First-principles data

Si dangling bond with two C back-bonds and one N back-bond near the nitridated SiO2/4H-SiC(11-20) interface, 0.6 Å into the 4H-SiC from interface 1, total charge 0, reaction: Si-H + HCl → Si-Cl + H2 / r2SCAN+rVV10 (remark: one path at one site in one model; not checked against measurements) / reactant-state energy measured from the neutral passivated site and a gas-phase HCl molecule at infinite separation: 1.03 eV / transition-state energy E_TS referenced to the isolated neutral passivated dangling bond and HCl(g): 1.63 eV / ΔE of the final state (reference: passivated site alone at q = 0 and free HCl): -0.03 eV / reaction energy from isolated reactants to isolated products: -0.85 eV